| Compound | Symmetry | Case | Method | Remark | Result |
|---|---|---|---|---|---|
| amorphous Al2O3 with 7.2 OH per nm² | - | reaction PhSH → SPh* + H* (by S-H scission; PhSH = benzenethiol), 1.11 nm² cell | HSE06-D3(BJ)//r2SCAN+rVV10 | r2SCAN+rVV10 missed its lab check on barriers; one patch of a glass that a learned potential made; the slab has a lower form | activation barrier (from the adsorbed state) 0.75 eV; transition-state energy (relative to the separated reactants) -0.46 eV |
| Si(100)-(2×1), with one H on each dimer atom, after adsorbing 5.1 HCl per nm² | - | reaction HCl(g) → HCl(surface, split or whole), 1.18 nm² cell | rev-vdW-DF2//r2SCAN+rVV10 | r2SCAN+rVV10 missed its lab check on metals; a rebuilt layer, which a real surface needn't reach | mean reaction energy (from zero up to this coverage) -0.89 eV; mean reaction energy (from 3.4 per nm² up to this coverage) -0.89 eV |
| Ir | Fm-3m | Al on Ir's site | PBEsol + defect scattering theory | spin-orbit coupling would change it | residual resistivity in the dilute limit 3.79 μΩ cm per at.% |
| gas-phase dissociative ionization e⁻ + Ru(EtCp)Et(CO)2 → Ru(EtCp)Et(CO)⁺ + CO + 2 e⁻ | - | - | r2SCAN-D4//ωB97X-D3(BJ) | not checked against measurements | thermochemical threshold energy at 0 K 8.65 eV |
| Sr5Ti4O13 (Ruddlesden-Popper) | - | (001) film at +0.5% biaxial strain, space group Cc, the ideal Ruddlesden-Popper cell's axes a ≤ b | PBEsol | not checked against measurements; functionals disagree on whether it's polar; the cell is polar, so this may be a frozen ferroelectric's response | ionic polarization from formal charges 7.4 μC/cm² |
| hexagonal lanthanum oxide | - | C substituting for O, charge -1, spin 1/2, on the O site with 6 La at a mean 2.73 Å, about D3d symmetry, nucleus: La with 6 O at 2.39 to 2.78 Å and 1 C at 2.73 Å, 2.73 Å from the atom with the most spin, mean of 6 alike | r2SCAN on HSE06 geometries | - | net spin on the atom (in its Voronoi cell) 0.021 electrons |
| single-silanol-terminated (101) surface of α-cristobalite SiO2 with a hydroxyl density of 4.9 nm⁻² | - | etch step (*O)2GeF2 + HF(g) → (*O)GeF3 + *OH (HF breaking the Ge-O back bond; once the site has reacted with 1 HF; Ge in place of the reacting Si atom), 1.63 nm² cell | transition-state theory on RPBE//r2SCAN+rVV10 | r2SCAN+rVV10 missed its lab check on barriers | log10 of the rate of crossing the barrier in s⁻¹ (from the gas at 1 Torr, per free site, 25 °C) -9.3; log10 of the rate of crossing the barrier in s⁻¹ (from the gas at 1 Torr, per free site, 250 °C) -4.5; log10 of the rate of crossing the barrier in s⁻¹ (from the gas at 1 Torr, per free site, 600 °C) -1.9; log10 of the rate constant of crossing the barrier in s⁻¹ (from the adsorbed state, 25 °C) -3.5; log10 of the rate constant of crossing the barrier in s⁻¹ (from the adsorbed state, 250 °C) 3.3; log10 of the rate constant of crossing the barrier in s⁻¹ (from the adsorbed state, 600 °C) 6.8 |
| 4H-SiC | P63mc | B on Si's site next to a vacancy of C, 4H polytype, charge 0, spin 1/2, on the hexagonal site of C and the quasi-cubic site of Si, about Cs symmetry, nucleus: C with 4 Si at 1.88 to 1.89 Å, 4.83 Å from the atom with the most spin, mean of 2 alike | r2SCAN on HSE06 geometries | - | net spin on the atom (in its Voronoi cell) 0.033 electrons |
| interstitial O in a stack of amorphous SiO2 between W(110) electrodes with 1.8 more O per nm² | - | 1.2 Å from the electrode's outer plane at interface 1, 8.8×10¹³ per cm² | PBEsol | one site in one model; not checked against measurements | formation energy at the electrode's Fermi level (against O2 molecules) -4.22 eV |
| Au(NH3)2(H2O)2³⁺ (aq) | - | square planar, singlet | ωB97M-V/SMD//B3LYP-D4 with no outer waters | - | Wiberg bond order from Au to ammonia 0.54; lowest Wiberg bond order from Au to water 0.31; highest Wiberg bond order from Au to water 0.32 |
| one N atom replacing one O atom in a-InGaZnO4 cooled at a rate of 270 K ps⁻¹ | - | at an O site originally bonded to Zn at 1.87 Å, Zn at 1.98 Å, In at 2.08 Å, In at 2.22 Å | r²SCAN | a learned potential made the glass; not checked against measurements, and a related check on crystals missed; a single hole may be bound too weakly; one site in one model | transition level below conduction band (0/-1) 0.57 eV; transition level above valence band (0/-1) 0.67 eV |
| short-circuited capacitor of tetragonal P4mm BaTiO3(001) with Co-terminated CoAl(001) electrodes | - | 17 cation planes thick, ending in BaO, CsCl-type CoAl strained to fit the film, abrupt single-domain model | HSE06 band edges on the r2SCAN+rVV10 line-up | this method missed its lab check; sensitive to spin; carriers spilled into the film in r2SCAN+rVV10, so barriers and fields reflect a pinned band edge, not the interface | electron barrier (interface that the polarization points away from) 0.94 eV; electron barrier (interface that the polarization points toward) 0.18 eV; hole barrier (interface that the polarization points away from) 2.38 eV; hole barrier (interface that the polarization points toward) 3.14 eV |
| I-elimination step SiI2OCH(CH2N(CH3)2)(CH3)(ad) → SiIOCH(CH2N(CH3)2)(CH3)(ad) + I(ad) on the Ni termination of δ-Ni2Si(100) (axis convention b < a < c) | - | - | rev-vdW-DF2 | this method missed its lab check | activation barrier from the adsorbed reactant 0.14 eV |
| the reaction CH2N* → CH2* + N* on Si-terminated C49-TiSi2(021) (axes a < c < b) | - | - | rev-vdW-DF2 | not checked against measurements | reaction energy (each species adsorbed separately) -0.55 eV |
| Na + Ge system (two neutral atoms in free space) | - | lowest electronic state found | scalar-relativistic r2SCAN | - | highest occupied orbital energy (0.45 Å apart) -5.34 eV; highest occupied orbital energy (0.5 Å apart) -5.94 eV; highest occupied orbital energy (0.6 Å apart) -5.40 eV; highest occupied orbital energy (0.7 Å apart) -5.00 eV; highest occupied orbital energy (0.8 Å apart) -4.31 eV; highest occupied orbital energy (0.9 Å apart) -4.02 eV |
| otherwise H-covered Ge(001)-2×1, with its top layer of Si | - | band of the Si-H stretch of SiH2 bonded to two Ge (the higher in wavenumber of 2 such; one mode per cell) at the reacting site before the step Cl* + H* → HCl(g) (with both atoms from the first of two neighbouring top atoms that aren't dimerised (SiH-Cl and SiH-H); each site atom also has an outer H), 2.6 nm² cell | rev-vdW-DF2 | - | mean length of the stretching bonds 1.495 Å |
| adsorbed BH2 on Rh(111) with preadsorbed B at 23.8 atoms/nm² | - | 1.01 nm² cell | rev-vdW-DF2 | the surface itself rearranges; the layer rearranges into a lower form than its reference; an adsorbed state may be short-lived; the layer has a lower arrangement that the search missed | net Bader charge on the adsorbate -0.31 e; work function change on adsorption -0.15 eV; highest harmonic wavenumber of the adsorbate 2543 cm-1 |
| In-Ga-Zn oxide (amorphous, 1:2:1 metal atomic ratio) | - | O atom (bonded to 1 In, 2 Ga and 1 Zn; 3.28 Å from the defect) at an O vacancy (charge 0; the missing O was bonded to 3 Ga; nearest metals Ga at 1.6 Å, Ga at 1.8 Å, Ga at 2.4 Å, Zn at 2.7 Å and Ga at 3.5 Å) | r²SCAN | not checked against measurements; a learned potential made the glass; with the core hole its sign may differ | initial-state O 1s binding-energy shift (relative to its element's mean in the defect-free film) 0.02 eV; initial-state O 1s binding-energy shift (relative to the same atom without the defect) -0.10 eV |
| pristine (-111) facet of monoclinic-phase ZrO2 | - | ordered monolayer of the carboxylic acid C19H38O2 (R-COOH → RCOO* + H*, R = octadecyl, H* on a surface anion), 2.25 molecules per nm², 1 per cell | BEEF-vdW on rev-vdW-DF2 geometries | this kind of calculation missed its lab check; such changes were mostly too negative | change in work function on coating (the step in the vacuum level, with no band bending) -1.13 eV |
| the gas-phase protolysis TiF4 + (CH3)3CNH2 → Ti((CH3)3CNH)F3 + HF | - | - | transition-state theory with Eckart tunneling on r2SCAN-D4//ωB97X-D3(BJ) | the same calculation in ωB97M-V missed its lab check on rates | log10 of the rate constant in cm³ molecule⁻¹ s⁻¹ (100 °C, high-pressure limit) -22.6; log10 of the rate constant in cm³ molecule⁻¹ s⁻¹ (200 °C, high-pressure limit) -20.9; log10 of the rate constant in cm³ molecule⁻¹ s⁻¹ (300 °C, high-pressure limit) -19.8; log10 of the rate constant in cm³ molecule⁻¹ s⁻¹ (400 °C, high-pressure limit) -19.0 |
| gas-phase reaction between VOCl3 and HCl yielding the addition product V(OH)Cl4 | - | - | ωB97X-D3(BJ) | - | H-Cl distance (broken bond, in the product) 3.64 Å; H-Cl Mayer bond order (broken bond, in the product) 0.00; V-Cl distance (new bond in the product) 2.12 Å; V-Cl Mayer bond order (new bond in the product) 1.21; H-O distance (new bond in the product) 0.97 Å; H-O Mayer bond order (new bond in the product) 0.91 |
| the gas-phase reaction Al(CH3CH(CH2)CH3)Cl2 → Al(CH3)Cl2 + CH3CHCH2 | - | - | transition-state theory on CCSD(T)//PBE0-D3(BJ) with Lindemann falloff | the same calculation in ωB97M-V missed its lab check on main-group rates | log10 of the rate constant in s⁻¹ (300 °C, in 100 Pa of N2) -1.5 |
| aluminum nitride | - | Cr substituting for Al, with the pure elements as reservoirs | r2SCAN with HSE06 band edges | not checked against measurements | formation energy with Fermi level in mid gap 3.21 eV; most stable charge with Fermi level in mid gap 1 e |
| amorphous gallium zinc oxide with an atomic Ga:Zn ratio of 1:1 | - | O atom (neighbours Ga at 1.80 Å (which has 4 O), Ga at 1.81 Å (3 O); 3.43 Å from the defect) at an O vacancy holding one H (charge 0; as H on metal; the missing O was bonded to 1 Ga and 3 Zn; nearest metals Zn at 1.7 Å, Zn at 2.0 Å, Ga at 2.2 Å, Zn at 2.7 Å and Ga at 3.3 Å) | HSE06 on r2SCAN geometries | a learned potential made the glass; this form is never the stable one in HSE06 | net s spin on the atom (in its PAW sphere) 0.004 electrons; net p spin on the atom (in its PAW sphere) 0.095 electrons |
| regular network Al-O bond near the interface of a-SiO2 with an a-Al2O3 overlayer | - | 0.6 Å into the amorphous Al2O3 from interface 1, total charge 0, reaction: Al-O + H2 → Al-H + H-O | HISS | one path at one site in one model; not checked against measurements | energy of the initial state relative to the neutral site alone and H2 in the gas 0.21 eV; energy of the transition state relative to the neutral site alone and H2 in the gas 2.20 eV; energy of the final state relative to the neutral site alone and H2 in the gas 1.44 eV |
| In-Ga-Zn oxide (amorphous, 1:1:4 metal atomic ratio) | - | O atom (bonded to 4 Zn; 2.69 Å from the defect) at interstitial H (charge -1; as H on metal; nearest metals Zn at 1.7 Å, Zn at 1.7 Å, In at 2.8 Å, Ga at 3.0 Å and Zn at 3.4 Å) | r²SCAN | such values missed their lab check; a learned potential made the glass; usually not the lowest form at this charge; the sign means little, as η is near 1 | quadrupole coupling C_Q of ¹⁷O 1.98 MHz; field-gradient asymmetry η 0.97 |
| AbbA BccB-stacked parallel GaSe bilayer | - | sites lettered from the bottom, anions in capitals, doped by two symmetric gates, carriers at 300 K, atoms held fixed | LDA | not checked against measurements; rough if the carriers fill a light pocket | Fermi level minus the valence band maximum with 3×10¹³ holes per cm² 21 meV; Fermi level minus the valence band maximum with 1×10¹³ holes per cm² 55 meV; Fermi level minus the valence band maximum with 0.3×10¹³ holes per cm² 88 meV; Fermi level minus the conduction band minimum with 0.3×10¹³ electrons per cm² 0 meV; Fermi level minus the conduction band minimum with 1×10¹³ electrons per cm² 51 meV; Fermi level minus the conduction band minimum with 3×10¹³ electrons per cm² 113 meV |
| amorphous indium gallium oxide (3:1 In:Ga) with one O replaced by N | - | at an O site originally bonded to In at 2.15 Å, In at 2.16 Å, In at 2.17 Å, In at 2.21 Å | HSE06 (relaxed in HSE06) | a learned potential made the glass; not checked against measurements, and a related check on crystals missed; one site in one model | reaction energy of filling the O vacancy (negative if favourable) (from ½N2, charge 0 when empty and -1 when filled, Fermi level at the conduction band minimum) -0.18 eV |
| bare W(110) surface | - | WCl5 adsorbed on a full inhibitor layer of acetic acid (bound by AcOH → C2H3O2* + ½ H2; 7.4 per nm²), 1.48 nm² cell | r2SCAN+rVV10 | the adsorbed precursor is ionized, so this holds only at about one per cell | shortest distance from the molecule's Cl to an inhibitor's H 2.68 Å; height of the precursor's W above the undisturbed layer's top heavy atom 3.5 Å; net Bader charge of the adsorbed molecule -0.65 e |
| amorphous HfO2 on amorphous SiO2 | - | O atom (bonded to 3 Hf at 2.05 to 2.29 Å; 2.8 Å from the defect's centre; 1.7 Å into the amorphous HfO2 from the interface) at Ti on Hf's site (charge -3; spin moment 1 μB; at the interface) in a stack | PBEsol ΔSCF on HSE06 geometries | atoms' shifts narrowly missed their lab check; one small model of the interface; the mean of any spin-split line; includes a wider rearrangement of the stack; atoms move off their sites | core-level O 1s binding-energy shift (relative to the same atom without the defect) -1.87 eV |
| bare Mo(110) surface | - | reaction Si(NCO)4 → Si(NCO)3* + NCO*, 1.12 nm² cell | RPBE//r2SCAN+rVV10 | r2SCAN+rVV10 missed its lab check on barriers | activation barrier (from the adsorbed state) 0.98 eV; transition-state energy (relative to the separated reactants) -0.82 eV |
| TiN(111) + 1 ML O (next-layer N sites) + 1/3 ML H (on O) | - | MoCl5 adsorbed, 0.93 nm² cell | transition-state theory on optB88-vdW//r2SCAN+rVV10 | not checked against measurements; includes a rearrangement of the surface | Arrhenius activation energy of molecular desorption (250 °C) 2.00 eV; log10 of the rate constant of molecular desorption in s⁻¹ (150 °C) -6.0; log10 of the rate constant of molecular desorption in s⁻¹ (250 °C) -1.4; log10 of the rate constant of molecular desorption in s⁻¹ (350 °C) 1.6; log10 of the rate constant of molecular desorption in s⁻¹ (450 °C) 3.9 |